Simulation summary

Within r²SCAN, from the optical spectrum, orthorhombic N$_{4}$Ta$_{3}$ [Amm2, orthorhombic] is found to have an intraband plasma frequency of 3.13 eV.
Mg2B3C [Pmm2] was studied in r²SCAN, from the optical spectrum, where its intraband plasma frequency equals 6.04 eV.
CsSn5 [P6/mmm] was studied in r²SCAN+rVV10, from the optical spectrum, where its intraband plasma frequency equals 6.24 eV.
Within r²SCAN, from the optical spectrum, CaPo6Te2 [P4/nmm] is found to have an intraband plasma frequency of 7.47 eV.
KCu4P2 [R-3m] (wavelength: 633, thickness: 10) was studied in PBE, from the optical spectrum, where its intraband plasma frequency equals 3.93 eV.
Within r²SCAN+rVV10, from the optical spectrum, tetragonal AcSbSeTe$_{3}$ [P4/nmm, tetragonal] is found to have an intraband plasma frequency of 7.05 eV.
tetragonal Mo$_{11}$Nb$_{4}$ [I4/m, tetragonal] was studied in r²SCAN, from the optical spectrum, where its intraband plasma frequency equals 6.87 eV.
Within r²SCAN+rVV10, from the optical spectrum, YGa2 [P6/mmm] is found to have an intraband plasma frequency of 4.82 eV.
Within r²SCAN, from the optical spectrum, cubic Pt$_{3}$Zr is found to have an intraband plasma frequency of 2.35 eV.
FeSi-type SbZr was studied in r²SCAN+rVV10, from the optical spectrum, where its intraband plasma frequency equals 3.84 eV.
hexagonal MgPPd [P-62m, hexagonal] was studied in r²SCAN, from the optical spectrum, where its intraband plasma frequency equals 3.79 eV.
Within PBEsol, from the optical spectrum, orthorhombic RuTh$_{3}$ [Cmcm, orthorhombic] (wavelength: 633, thickness: 10) is found to have an intraband plasma frequency of 4.07 eV.
Within r²SCAN, from the optical spectrum, tetragonal Au$_{3}$BaGa [P4/nmm, tetragonal] is found to have an intraband plasma frequency of 3.74 eV.
Within r²SCAN, from the optical spectrum, hexagonal BPt$_{2}$ [P6$_{3}$/mmc, hexagonal] is found to have an intraband plasma frequency of 5.96 eV.
tetragonal KNb$_{3}$O$_{7}$ [I-4m2, tetragonal] was studied in r²SCAN, from the optical spectrum, where its intraband plasma frequency equals 3.69 eV.
Within r²SCAN+rVV10, from the optical spectrum, rhombohedral I$_{2}$Se$_{2}$Y$_{3}$ [R-3m, rhombohedral] is found to have an intraband plasma frequency of 3.61 eV.
Ca2PtCd [Fm-3m] was studied in r²SCAN, from the optical spectrum, where its intraband plasma frequency equals 6.34 eV.
Within r²SCAN, from the optical spectrum, NaPtGa [Pnma] is found to have an intraband plasma frequency of 4.49 eV.
Within r²SCAN, from the optical spectrum, cubic PtSbTe [P2$_{1}$3, cubic] is found to have an intraband plasma frequency of 3.97 eV.
Within r²SCAN, from the optical spectrum, CaDyS2 [Fd-3m] is found to have an intraband plasma frequency of 4.52 eV.
Within r²SCAN+rVV10, from the optical spectrum, Pd2SnTe3Se3 [R3] is found to have an intraband plasma frequency of 2.76 eV.
tetragonal BaCdPb$_{3}$ [I4mm, tetragonal] was studied in r²SCAN, from the optical spectrum, where its intraband plasma frequency equals 4.79 eV.
tetragonal ClOTh [P4/nmm, tetragonal] was studied in r²SCAN, from the optical spectrum, where its intraband plasma frequency equals 2.75 eV.
cubic Al$_{5}$Au$_{4}$Zn$_{3}$ [P-43m, cubic] was studied in r²SCAN, from the optical spectrum, where its intraband plasma frequency equals 7.74 eV.